When the (111) facet of vacancy-ordered double perovskite rubidium hexabromostannate (12.3 Å film) is calculated with PBEsol, the surface energy σ is 0.1 J/m^2. We ran PBE on the (110) surface of CaHF (F-43m) (5.7 Å film) and found that its conduction band minimum below the vacuum level is 0.9 eV.